{"compound": "C16H12", "space_group": "P21/c", "method": "r2SCAN+rVV10", "B/G ratio": 2.45, "longitudinal sound velocity [km/s]": 3.79, "shear wave velocity [km/s]": 1.95, "average speed of sound [km/s]": 2.18, "θ_Debye [K]": 309, "minimum lattice contribution to the thermal conductivity [W/(m·K)]": 0.97}
{"compound": "trigonal ZnS2O6F2", "space_group": "P-3", "method": "r2SCAN+rVV10", "B/G ratio": 1.31, "longitudinal sound velocity [km/s]": 3.99, "shear wave velocity [km/s]": 2.45, "average speed of sound [km/s]": 2.71, "θ_Debye [K]": 344, "minimum lattice contribution to the thermal conductivity [W/(m·K)]": 0.90}
{"compound": "hexagonal NbVSe4", "space_group": "P-6m2", "method": "r2SCAN+rVV10", "remark": "metallic, and in good metals electrons carry most of the heat", "B/G ratio": 1.79, "longitudinal sound velocity [km/s]": 3.58, "shear wave velocity [km/s]": 2.03, "average speed of sound [km/s]": 2.25, "θ_Debye [K]": 241, "minimum lattice contribution to the thermal conductivity [W/(m·K)]": 0.55}
{"compound": "tetragonal Cd2SeS", "space_group": "I-42d", "method": "r2SCAN+rVV10", "B/G ratio": 3.83, "longitudinal sound velocity [km/s]": 3.88, "shear wave velocity [km/s]": 1.71, "average speed of sound [km/s]": 1.93, "θ_Debye [K]": 192, "minimum lattice contribution to the thermal conductivity [W/(m·K)]": 0.45}
{"compound": "AuIn", "space_group": "Cmcm", "method": "r2SCAN meta-GGA", "remark": "metallic, and in good metals electrons carry most of the heat", "B/G ratio": 4.31, "longitudinal sound velocity [km/s]": 2.98, "shear wave velocity [km/s]": 1.25, "average speed of sound [km/s]": 1.42, "θ_Debye [K]": 153, "minimum lattice contribution to the thermal conductivity [W/(m·K)]": 0.40}
{"compound": "YMgScSe4", "space_group": "Imma", "method": "r2SCAN+rVV10", "B/G ratio": 2.78, "longitudinal sound velocity [km/s]": 4.57, "shear wave velocity [km/s]": 2.25, "average speed of sound [km/s]": 2.53, "θ_Debye [K]": 254, "minimum lattice contribution to the thermal conductivity [W/(m·K)]": 0.57}
{"compound": "orthorhombic CsTbZnSe3", "space_group": "Cmcm", "method": "r2SCAN+rVV10", "B/G ratio": 1.53, "longitudinal sound velocity [km/s]": 3.15, "shear wave velocity [km/s]": 1.86, "average speed of sound [km/s]": 2.06, "θ_Debye [K]": 198, "minimum lattice contribution to the thermal conductivity [W/(m·K)]": 0.40}
{"compound": "tetragonal La2Pd4ZnGe3", "space_group": "P-4m2", "method": "r2SCAN meta-GGA", "remark": "metallic, and in good metals electrons carry most of the heat", "B/G ratio": 4.08, "longitudinal sound velocity [km/s]": 4.24, "shear wave velocity [km/s]": 1.82, "average speed of sound [km/s]": 2.06, "θ_Debye [K]": 228, "minimum lattice contribution to the thermal conductivity [W/(m·K)]": 0.61}
{"compound": "tetragonal Sr2PdIn2Sn4", "space_group": "I4/mmm", "method": "r2SCAN meta-GGA", "remark": "metallic, and in good metals electrons carry most of the heat", "B/G ratio": 4.21, "longitudinal sound velocity [km/s]": 3.19, "shear wave velocity [km/s]": 1.35, "average speed of sound [km/s]": 1.53, "θ_Debye [K]": 151, "minimum lattice contribution to the thermal conductivity [W/(m·K)]": 0.36}
{"compound": "monoclinic Tm2Rh3Ge5", "space_group": "C2/c", "method": "r2SCAN meta-GGA", "remark": "metallic, and in good metals electrons carry most of the heat", "B/G ratio": 4.68, "longitudinal sound velocity [km/s]": 4.33, "shear wave velocity [km/s]": 1.76, "average speed of sound [km/s]": 2.00, "θ_Debye [K]": 229, "minimum lattice contribution to the thermal conductivity [W/(m·K)]": 0.65}
{"compound": "hexagonal Mg14TiCu", "space_group": "P-6m2", "method": "r2SCAN meta-GGA", "remark": "metallic, and in good metals electrons carry most of the heat", "B/G ratio": 1.78, "longitudinal sound velocity [km/s]": 5.94, "shear wave velocity [km/s]": 3.37, "average speed of sound [km/s]": 3.74, "θ_Debye [K]": 403, "minimum lattice contribution to the thermal conductivity [W/(m·K)]": 0.92}
{"compound": "tetragonal YCu2GaSi", "space_group": "I4mm", "method": "r2SCAN meta-GGA", "remark": "metallic, and in good metals electrons carry most of the heat", "B/G ratio": 1.86, "longitudinal sound velocity [km/s]": 5.51, "shear wave velocity [km/s]": 3.09, "average speed of sound [km/s]": 3.43, "θ_Debye [K]": 404, "minimum lattice contribution to the thermal conductivity [W/(m·K)]": 1.0}